{"compound": "reaction Ir(C2H4)(Cp)* → Ir(Cp)* + C2H4* on Ir(100)", "method": "harmonic transition-state theory on rev-vdW-DF2", "remark": "this method missed its lab check on barriers; an adsorbate's ring lies on the surface, and has nearly left its metal; close to its periodic image, so may depend on the cell's size", "log10 of the forward rate constant in s⁻¹ at 200 °C": 2.6, "log10 of the forward rate constant in s⁻¹ at 300 °C": 4.3, "log10 of the forward rate constant in s⁻¹ at 400 °C": 5.5}
{"compound": "reaction Al(C2H5)(dmap)* → Al(dmap)* + C2H5* on Al/Cu-terminated η2-CuAl(001) (axes b < c < a)", "system": "dmap: 1-dimethylamino-2-propoxide", "method": "harmonic transition-state theory on optB88-vdW//rev-vdW-DF2", "remark": "the same calculation in rev-vdW-DF2 missed its lab check on barriers", "log10 of the forward rate constant in s⁻¹ at 200 °C": 3.5, "log10 of the forward rate constant in s⁻¹ at 300 °C": 5.1, "log10 of the forward rate constant in s⁻¹ at 400 °C": 6.2, "log10 of the reverse rate constant in s⁻¹ at 300 °C, per site at unit coverages": 3.9}
{"compound": "decomposition of adsorbed CHCCO to adsorbed CHC and adsorbed CO on the Rh(100) surface", "method": "harmonic transition-state theory on r2SCAN+rVV10//rev-vdW-DF2", "remark": "the same calculation in rev-vdW-DF2 missed its lab check on barriers", "log10 of the forward rate constant in s⁻¹ at 200 °C": 9.5, "log10 of the forward rate constant in s⁻¹ at 300 °C": 10.2, "log10 of the forward rate constant in s⁻¹ at 400 °C": 10.7, "log10 of the reverse rate constant in s⁻¹ at 300 °C, per site at unit coverages": -0.6}
{"compound": "reaction Ta(NH3)(Cp)* → Ta(NH3)* + (Cp)* on N-terminated ε-TaN(10-11)", "method": "harmonic transition-state theory on optB88-vdW//rev-vdW-DF2", "remark": "the same calculation in rev-vdW-DF2 missed its lab check on barriers; the barrier may be far too high, as the path may not begin at the reactant's lowest pose; DFT didn't follow the whole path", "log10 of the forward rate constant in s⁻¹ at 200 °C": 1.6, "log10 of the forward rate constant in s⁻¹ at 300 °C": 4.0, "log10 of the forward rate constant in s⁻¹ at 400 °C": 5.7, "log10 of the reverse rate constant in s⁻¹ at 300 °C, per site at unit coverages": 8.3}
{"compound": "reaction Al(C2H5)3* → Al(C2H5)2* + C2H5* on Al/Ir-terminated IrAl(110) precovered with 2.9 PF3 per nm²", "system": "cell cross-section 1.02 nm^2", "method": "harmonic transition-state theory on r2SCAN+rVV10//rev-vdW-DF2", "remark": "the same calculation in rev-vdW-DF2 missed its lab check on clean surfaces' barriers; a bond is so stretched that an adsorbate may be little more than its pieces; an adsorbed state may be short-lived; it may split as it lands; the barrier may be far too high, as the path may not begin at the reactant's lowest pose; the saddle has no imaginary mode on a rigid slab; may be too fast, as any rise to the separated fragments isn't counted", "log10 of the forward rate constant in s⁻¹ at 200 °C": 7.8, "log10 of the forward rate constant in s⁻¹ at 300 °C": 8.6, "log10 of the forward rate constant in s⁻¹ at 400 °C": 9.2}
{"compound": "loss of the CH3CH(CH3)NC(CH3)NC(CH3)CH3 ligand from Ni(CH3CH(CH3)NC(CH3)NC(CH3)CH3)* to give Ni* + CH3CH(CH3)NC(CH3)NC(CH3)CH3* on the Al termination of NiAl(100)", "method": "harmonic transition-state theory on optB88-vdW//rev-vdW-DF2", "remark": "the same calculation in rev-vdW-DF2 missed its lab check on barriers; an earlier saddle may be higher", "log10 of the forward rate constant in s⁻¹ at 200 °C": 2.0, "log10 of the forward rate constant in s⁻¹ at 300 °C": 3.8, "log10 of the forward rate constant in s⁻¹ at 400 °C": 5.1, "log10 of the reverse rate constant in s⁻¹ at 300 °C, per site at unit coverages": 1.1}
{"compound": "the reaction CH3CH2I* → CH2CH2I* + H* on Mo(110) precovered with 1.7 PhEt per nm²", "system": "1.75 nm² cell, PhEt: ethylbenzene", "method": "harmonic transition-state theory on optB88-vdW//rev-vdW-DF2", "remark": "the same calculation in rev-vdW-DF2 missed its lab check on clean surfaces' barriers; the layer rearranges into a higher form than its reference, and a lower one may exist; the search may have missed a lower arrangement of the layer; the saddle is mainly another motion than the bond's breaking; may be too fast, as any rise to the separated fragments isn't counted; a reactant or product has no intact minimum; further bonds break past the saddle", "log10 of the forward rate constant in s⁻¹ at 200 °C": 10.1, "log10 of the forward rate constant in s⁻¹ at 300 °C": 10.5, "log10 of the forward rate constant in s⁻¹ at 400 °C": 10.8}
{"compound": "the reaction AlH(CH3)2* → Al(CH3)2* + H* on Al-terminated RuAl(100) precovered with 5.6 Cl per nm²", "system": "1.07 nm² cell", "method": "harmonic transition-state theory on optB88-vdW//rev-vdW-DF2", "remark": "the same calculation in rev-vdW-DF2 missed its lab check on clean surfaces' barriers; the barrier may be too high, as the path starts above the reactants' lowest state; the search may have missed a lower arrangement of the layer", "log10 of the forward rate constant in s⁻¹ at 200 °C": 5.0, "log10 of the forward rate constant in s⁻¹ at 300 °C": 6.5, "log10 of the forward rate constant in s⁻¹ at 400 °C": 7.6, "log10 of the reverse rate constant in s⁻¹ at 300 °C, per site at unit coverages": 5.6, "log10(reaction probability per collision from the gas) at 300 °C, site blocking by the layer ignored": 0.0}
{"compound": "reaction SiH2Cl2* → SiH2Cl* + Cl* on Si-terminated TaSi2(10-12) precovered with 3.9 N(CH3)2 per nm²", "system": "cell cross-section 1.53 nm^2", "method": "harmonic transition-state theory on optB88-vdW//rev-vdW-DF2", "remark": "the same calculation in rev-vdW-DF2 missed its lab check on clean surfaces' barriers; an adsorbed state may be short-lived; it may split as it lands; the layer rearranges into a higher form than its reference, and a lower one may exist; further bonds break past the saddle", "log10 of the forward rate constant in s⁻¹ at 200 °C": 1.6, "log10 of the forward rate constant in s⁻¹ at 300 °C": 3.2, "log10 of the forward rate constant in s⁻¹ at 400 °C": 4.3}
{"compound": "reaction Ru(cymene)(tmm)* → Ru(cyclo[C(C(CH3)2)CHCHC(CH3)CHCH])(tmm)* + H* on Ru(0001) precovered with 7.5 O per nm²", "system": "1.59 nm² cell, cymene: p-cymene, tmm: trimethylenemethane", "method": "harmonic transition-state theory on optB88-vdW//rev-vdW-DF2", "remark": "the same calculation in rev-vdW-DF2 missed its lab check on clean surfaces' barriers; the barrier may be too high, as the path starts above the reactants' lowest state; may be too fast, as any rise to the separated fragments isn't counted", "log10 of the forward rate constant in s⁻¹ at 200 °C": -1.0, "log10 of the forward rate constant in s⁻¹ at 300 °C": 1.4, "log10 of the forward rate constant in s⁻¹ at 400 °C": 3.1}
{"compound": "the reaction cyclo[CH2CH2CH2CH2CH]* → cyclo[CH2CH2CH2CHCH]* + H* on Si/Ti-terminated C54-TiSi2(131) (axes a < b < c)", "method": "harmonic transition-state theory on rev-vdW-DF2", "remark": "this method missed its lab check on barriers", "log10 of the forward rate constant in s⁻¹ at 200 °C": 8.0, "log10 of the forward rate constant in s⁻¹ at 300 °C": 9.1, "log10 of the forward rate constant in s⁻¹ at 400 °C": 9.9, "log10 of the reverse rate constant in s⁻¹ at 300 °C, per site at unit coverages": 10.1}
{"compound": "reaction SiH3CH3* → SiH2CH3* + H* on Si-terminated CoSi2(111) precovered with 1.8 PF3 per nm²", "system": "cell cross-section 1.12 nm^2", "method": "harmonic transition-state theory on RPBE//rev-vdW-DF2", "remark": "the reactant is unbound in this method, so this means little", "log10 of the forward rate constant in s⁻¹ at 200 °C": 4.8, "log10 of the forward rate constant in s⁻¹ at 300 °C": 6.0, "log10 of the forward rate constant in s⁻¹ at 400 °C": 6.8}
{"compound": "reaction Hf(NH3)(Cp)* → Hf(NH3)* + (Cp)* on Hf/N-terminated HfN(100)", "method": "harmonic transition-state theory on r2SCAN+rVV10//rev-vdW-DF2", "remark": "the same calculation in rev-vdW-DF2 missed its lab check on barriers; only an estimate, as no saddle converged", "log10 of the forward rate constant in s⁻¹ at 200 °C": -5.3, "log10 of the forward rate constant in s⁻¹ at 300 °C": -2.0, "log10 of the forward rate constant in s⁻¹ at 400 °C": 0.3, "log10 of the reverse rate constant in s⁻¹ at 300 °C, per site at unit coverages": 1.9}
{"compound": "reaction Cu(Cp)* → Cu* + (Cp)* on Al/Cu-terminated θ-CuAl2(101)", "method": "harmonic transition-state theory on RPBE//rev-vdW-DF2", "remark": "the saddle has no imaginary mode on a rigid slab; the surface itself rearranges", "log10 of the forward rate constant in s⁻¹ at 200 °C": 12.4, "log10 of the forward rate constant in s⁻¹ at 300 °C": 12.5, "log10 of the forward rate constant in s⁻¹ at 400 °C": 12.6, "log10 of the reverse rate constant in s⁻¹ at 300 °C, per site at unit coverages": 12.4}
{"compound": "reaction Ni(iPr-dad)2* → Ni(iPr-dad)* + iPr-dad* on Ni/Si-terminated NiSi(111) precovered with 3.9 CH3 per nm²", "system": "1.54 nm² cell, iPr-dad: 1,4-diisopropyl-1,4-diazabutadiene", "method": "harmonic transition-state theory on rev-vdW-DF2", "remark": "this method missed its lab check on clean surfaces' barriers; DFT didn't follow the whole path; may be too fast, as any rise to the separated fragments isn't counted", "log10 of the forward rate constant in s⁻¹ at 200 °C": -6.7, "log10 of the forward rate constant in s⁻¹ at 300 °C": -3.5, "log10 of the forward rate constant in s⁻¹ at 400 °C": -1.2, "log10(reaction probability per collision from the gas) at 300 °C, site blocking by the layer ignored": -15.0}
{"compound": "surface reaction SiCl4_ad → SiCl3_ad + Cl_ad on Si-terminated Mo3Si(110) in the presence of 8.9 coadsorbed C per nm²", "system": "cell cross-section 1.35 nm^2", "method": "harmonic transition-state theory on rev-vdW-DF2", "remark": "this method missed its lab check on clean surfaces' barriers; the surface itself rearranges; may include a further rebuilding of the surface; a lower path may have been missed", "log10 of the forward rate constant in s⁻¹ at 200 °C": 6.8, "log10 of the forward rate constant in s⁻¹ at 300 °C": 7.7, "log10 of the forward rate constant in s⁻¹ at 400 °C": 8.4, "log10(reaction probability per collision from the gas) at 300 °C, site blocking by the layer ignored": -4.5}
{"compound": "the reaction Mo(NH3)I2* → Mo(NH2)(HI)I* on Mo/N-terminated β-Mo2N(001)", "method": "harmonic transition-state theory on r2SCAN+rVV10//rev-vdW-DF2", "remark": "the same calculation in rev-vdW-DF2 missed its lab check on barriers; the barrier may be far too high, as the path may not begin at the reactant's lowest pose; only an estimate, as no saddle converged", "log10 of the forward rate constant in s⁻¹ at 200 °C": -12.6, "log10 of the forward rate constant in s⁻¹ at 300 °C": -7.9, "log10 of the forward rate constant in s⁻¹ at 400 °C": -4.6, "lg(k_rev/s⁻¹) at 300 °C": 3.3}
{"compound": "the reaction HfCp2Cl2* + H* → HfCpCl2* + CpH* on Si-terminated HfSi(210) (axes b < c < a)", "method": "harmonic transition-state theory on rev-vdW-DF2", "remark": "this method missed its lab check on barriers; the path may rise further; a lower path, on which other bonds change too, may exist; only an estimate, as no saddle converged", "log10 of the forward rate constant in site⁻¹ s⁻¹ at 200 °C and unit coverages": -1.8, "log10 of the forward rate constant in site⁻¹ s⁻¹ at 300 °C and unit coverages": 0.8, "log10 of the forward rate constant in site⁻¹ s⁻¹ at 400 °C and unit coverages": 2.6, "log10 of the reverse rate constant in s⁻¹ at 300 °C, per site at unit coverages": -0.2}
{"compound": "the reaction RhH(PF3)2* + H* → Rh(PF3)2* + H2* on Al/Rh-terminated RhAl(110)", "method": "harmonic transition-state theory on RPBE//rev-vdW-DF2", "remark": "only an estimate, as no saddle converged", "log10 of the forward rate constant in site⁻¹ s⁻¹ at 200 °C and unit coverages": 9.6, "log10 of the forward rate constant in site⁻¹ s⁻¹ at 300 °C and unit coverages": 10.3, "log10 of the forward rate constant in site⁻¹ s⁻¹ at 400 °C and unit coverages": 10.8, "log10 of the reverse rate constant in s⁻¹ at 300 °C, per site at unit coverages": 11.9}
{"compound": "the reaction Ni(iPr-dad)2* → Ni(iPr-dad)* + iPr-dad* on Ni(111)", "system": "iPr-dad: 1,4-diisopropyl-1,4-diazabutadiene", "method": "harmonic transition-state theory on RPBE//rev-vdW-DF2", "remark": "the barrier may be far too high, as the path may not begin at the reactant's lowest pose; DFT didn't follow the whole path; the reactant is unbound in this method, so this means little", "log10 of the forward rate constant in s⁻¹ at 200 °C": 2.1, "log10 of the forward rate constant in s⁻¹ at 300 °C": 4.3, "log10 of the forward rate constant in s⁻¹ at 400 °C": 5.9}
{"compound": "reaction Si3H8* → SiH3SiH2* + SiH3* on Si-terminated IrSi(011) (axes b < a < c) precovered with 5.1 F per nm²", "system": "cell cross-section 1.57 nm^2", "method": "harmonic transition-state theory on optB88-vdW//rev-vdW-DF2", "remark": "the same calculation in rev-vdW-DF2 missed its lab check on clean surfaces' barriers; an adsorbed state may be short-lived; it may split as it lands; the surface itself rearranges; only an estimate, as no saddle converged; further bonds break past the saddle", "log10 of the forward rate constant in s⁻¹ at 200 °C": 6.2, "log10 of the forward rate constant in s⁻¹ at 300 °C": 7.1, "log10 of the forward rate constant in s⁻¹ at 400 °C": 7.8}
{"compound": "TiF3* → TiF2* + F* on Si/Ti-terminated Ti5Si3(0001)", "method": "harmonic transition-state theory on optB88-vdW//rev-vdW-DF2", "remark": "the same calculation in rev-vdW-DF2 missed its lab check on barriers; the program warned about an electronic state", "log10 of the forward rate constant in s⁻¹ at 200 °C": 6.5, "log10 of the forward rate constant in s⁻¹ at 300 °C": 7.6, "log10 of the forward rate constant in s⁻¹ at 400 °C": 8.3, "log10 of the reverse rate constant in s⁻¹ at 300 °C, per site at unit coverages": 4.3}
{"compound": "the reaction PtF* + H* → Pt* + HF* on Pt(111)", "method": "harmonic transition-state theory on rev-vdW-DF2", "remark": "this method missed its lab check on barriers; the saddle is only one stage's, and another may be higher; DFT didn't follow the whole path", "log10 of the forward rate constant in site⁻¹ s⁻¹ at 200 °C and unit coverages": 6.8, "log10 of the forward rate constant in site⁻¹ s⁻¹ at 300 °C and unit coverages": 7.7, "log10 of the forward rate constant in site⁻¹ s⁻¹ at 400 °C and unit coverages": 8.4, "log10 of the reverse rate constant in s⁻¹ at 300 °C, per site at unit coverages": 10.4}
{"compound": "O atom transfer from adsorbed CH2C(O)CHC to the Al-terminated Ni2Al3(10-11) surface, leaving CH2CCHC*", "method": "harmonic transition-state theory on optB88-vdW//rev-vdW-DF2", "remark": "the same calculation in rev-vdW-DF2 missed its lab check on barriers", "log10 of the forward rate constant in s⁻¹ at 200 °C": 0.6, "log10 of the forward rate constant in s⁻¹ at 300 °C": 2.9, "log10 of the forward rate constant in s⁻¹ at 400 °C": 4.6, "log10 of the reverse rate constant in s⁻¹ at 300 °C, per site at unit coverages": -4.0}
{"compound": "*MoO2Cl2 + *SiCl3 → *MoO2Cl + *SiCl4 on Si-terminated Mo5Si3(110)", "method": "harmonic transition-state theory on r2SCAN+rVV10//rev-vdW-DF2", "remark": "the same calculation in rev-vdW-DF2 missed its lab check on barriers", "log10 of the forward rate constant in site⁻¹ s⁻¹ at 200 °C and unit coverages": 1.7, "log10 of the forward rate constant in site⁻¹ s⁻¹ at 300 °C and unit coverages": 3.7, "log10 of the forward rate constant in site⁻¹ s⁻¹ at 400 °C and unit coverages": 5.1, "log10 of the reverse rate constant in s⁻¹ at 300 °C, per site at unit coverages": 9.6}
{"compound": "reaction Mo(N(CH3)2)2* → Mo(CH3NCH2)(N(CH3)2)* + H* on Mo/Si-terminated tetragonal MoSi2(110)", "method": "harmonic transition-state theory on rev-vdW-DF2", "remark": "this method missed its lab check on barriers; the barrier may be too low, as DFT didn't follow the whole path", "log10 of the forward rate constant in s⁻¹ at 200 °C": 6.9, "log10 of the forward rate constant in s⁻¹ at 300 °C": 7.9, "log10 of the forward rate constant in s⁻¹ at 400 °C": 8.6, "log10 of the reverse rate constant in s⁻¹ at 300 °C, per site at unit coverages": 6.8}